Simulation summary

Formula, Space group, System, Functional, Remark, Surface energy per unit area [J/m²], experiment
(010)-oriented AsGa₄N₂P surface, "Cm, no. 8", film 7.1 angstroms in thickness, r²SCAN, -, 0.24, -
(001)-oriented Nb₂O₆Sc surface, "P2₁/c, no. 14", film 5.7 angstroms in thickness, PBEsol, -, 1.01, -
Pd4AuZn5, P4/mmm, "(110) surface, 6.1 Å film", PET-OMat-S (machine-learned potential), -, 1.10, -
(110)-oriented MoNbW₂ surface, "F4̄3m, no. 216", film 11.2 angstroms in thickness, WC, doubtful: it includes the strain energy of another functional's geometry, 3.35, -
(100)-oriented CaFeNP surface, "P4/nmm, no. 129", film 3.6 angstroms in thickness, MACE-MPA-0 (machine-learned potential), -, 1.51, -
CsNiI3, P63/mmc, "(10-10) surface, 6.8 Å film", HSE06, not the ground state, 0.07, -
(110)-oriented CoTi₂Zn surface, "P4/mmm, no. 123", film 6.3 angstroms in thickness, SOGGA, doubtful: it includes the strain energy of another functional's geometry, 2.11, -
(100)-oriented AlMo₆Ti₂ surface, "C2/m, no. 12", film 12.1 angstroms in thickness, PBEsol, -, 3.49, -
(112̄0)-oriented Cd₂MgSe₅Zn₂ surface, "R3m, no. 160", film 8.3 angstroms in thickness, HSE06, -, 0.32, -
(010)-oriented F₆Mn₂Sr surface, "C2/m, no. 12", film 6.1 angstroms in thickness, PBEsol, not the ground state, 0.40, -
brookite (O₂Ti), -, "(010) face, film 13.8 angstroms in thickness", r²SCAN, -, 1.17, "O2Ti (brookite, Pbca): mean surface energy = 1 J/m² (calorimetry)"
(101̄0)-oriented CuFe₃Sc₂ surface, "P6₃/mmc, no. 194", film 4.2 angstroms in thickness, r²SCAN, -, 1.75, -
(100)-oriented Al₅Co₂Ni surface, "I4mm, no. 107", film 5.9 angstroms in thickness, HSE12, doubtful: it includes the strain energy of another functional's geometry, 1.54, -
MgSc3Ni2, P4/mmm, "(110) surface, 8.9 Å film", r²SCAN, -, 1.25, -
(110)-oriented PtTa surface, "P4/nmm, no. 129", film 14.2 angstroms in thickness, r2SCAN+D3(BJ), -, 2.65, -
(112̄0)-oriented AlC₂Hf₄Se surface, "P6̄m2, no. 187", film 6.6 angstroms in thickness, r²SCAN, -, 2.21, -
(001)-oriented InO₄V-V surface, -, film 7.4 angstroms in thickness, HSE06, -, 1.00, -
(010)-oriented Ga₄LaSc₂ surface, "Immm, no. 71", film 8.3 angstroms in thickness, r²SCAN, -, 1.45, -
FeCo2Pt, I-4m2, "(100) surface, 5.4 Å film", HSE06, doubtful: it includes the strain energy of another functional's geometry, 1.69, -
(101̄0)-oriented D019 Ni₃Sn surface, -, film 13.6 angstroms in thickness, HSE06, doubtful: it includes the strain energy of another functional's geometry, 1.53, -
MgCd2O3, Cc, "(010) surface, 10.4 Å film", PBEsol, -, 1.05, -
(112̄0)-oriented LaLi₂NaP₂ surface, "P3̄m1, no. 164", film 10.7 angstroms in thickness, BLYP+D3, doubtful: it includes the strain energy of another functional's geometry, 1.24, -
Au7Ag5, C2/m, "(010) surface, 13.0 Å film", PBEsol, -, 1.24, -
(010)-oriented NSSc₄ surface, "C2/m, no. 12", film 10.0 angstroms in thickness, PET-OMat-S (machine-learned potential), -, 1.19, -